r²SCAN+SOC predicts that electron transport in CaAg2PdF6 in C2/m, No. 12 (remark: The undoped crystal's own electrons and holes change the coefficient by 10 μV/K or more up to 10¹⁸ per cm³ at 900 K, and the second set's often at heavier doping and lower temperature too. Those values hang on the gap, and on giving electrons and holes the same relaxation time. r2SCAN usually makes a gap too narrow. HSE06 gives these bands a gap of 3.35 eV; The electrons are so heavy that they may hop rather than move in bands, which the calculation assumes) has a S at carrier concentration 1e+18 cm⁻³ and T = 900 K of -746 μV K⁻¹, a S at carrier concentration 1e+19 cm⁻³ and T = 900 K of -631 μV K⁻¹, a S at carrier concentration 1e+20 cm⁻³ and T = 900 K of -433 μV K⁻¹ and a S at carrier concentration 1e+21 cm⁻³ and T = 900 K of -229 μV K⁻¹.